Computed values

According to DFT-r2SCAN, an O atom (neighbours Ga at 1.89 Å (which has 4 O), Ga at 1.91 Å (4 O), Zn at 2.08 Å (4 O), Zn at 2.14 Å (4 O); 2.8 Å from the defect) at an O vacancy (charge 0; the missing O was bonded to 2 Ga and 1 Zn; nearest metals Ga at 1.3 Å, Zn at 1.9 Å, Ga at 2.5 Å, Ga at 3.1 Å and Zn at 3.4 Å) in amorphous InGaZnO4 (remark: not checked against measurements; a learned potential made the glass; with the core hole its sign may differ) has an O 1s binding energy shift in the initial-state approximation, relative to the O mean in the pristine film of 1.08 eV and a ΔEB(O 1s, initial state) with respect to the same site in the defect-free cell of 0.48 eV.